{"formula": "electron-attachment-induced cleavage of vapor-phase ZrCl2Br into neutral ZrCl2 and the atomic bromine anion", "xc": "CCSD(T)//ωB97X-D3(BJ)", "remark": "not checked against measurements", "thermochemical threshold energy at 0 K [eV]": 1.34}
{"formula": "hydroxylated bixbyite In2O3(111) surface with 3.4 bridging OH/nm²", "case": "band of the bend of OH bonded to three In (the lower in wavenumber of 2 such; 3 modes per cell), supercell cross-section 1.8 nm²", "xc": "rev-vdW-DF2", "remark": "not checked against measurements", "infrared intensity (per cell, field normal to the surface) [km/mol]": 5.5}
{"formula": "cubic TaC (tantalum monocarbide)", "sg": "Fm-3m", "case": "F_i, minimum-energy configuration, F_C plus kicked-out C, F coordination 6 Ta + 4 C, off-lattice host C, μ_F from HF (reactant) and H2 (product)", "xc": "PBEsol on rescaled r2SCAN geometries", "remark": "not checked against measurements", "solution energy (without zero-point energy) [eV]": 5.68, "solution energy (with zero-point energy from r2SCAN) [eV]": 5.62}
{"formula": "clean molybdenum (110) surface", "case": "tetrakis(tert-butoxo)hafnium adsorbed, simulation cell cross-section 1.54 nm²", "xc": "rev-vdW-DF2//r2SCAN+rVV10", "remark": "this method missed its lab check on desorption", "molecular adsorption energy (negative if bound) [eV]": -2.60}